Computed values

Q: What does PBEsol (partly with r2SCAN force constants) + T-matrix and Boltzmann transport give for the N_C defect in 4H-silicon carbide in P6_3mc (polytype 4H, site C_h, q = +1, N_def = 1E20 cm^-3, carrier scattering excluded) (remark: the same calculation in r2SCAN missed its lab check on dopants that give free carriers)?
A: The average inverse relaxation time for phonon-defect scattering at 2 THz (mass term only) is 0.00041 ns⁻¹, the average inverse relaxation time for phonon-defect scattering at 3 THz (mass term only) is 0.0021 ns⁻¹, the average inverse relaxation time for phonon-defect scattering at 4 THz (mass term only) is 0.0068 ns⁻¹, the average inverse relaxation time for phonon-defect scattering at 6 THz (mass term only) is 0.039 ns⁻¹, the average inverse relaxation time for phonon-defect scattering at 8 THz (mass term only) is 0.22 ns⁻¹ and the average inverse relaxation time for phonon-defect scattering at 12 THz (mass term only) is 0.19 ns⁻¹.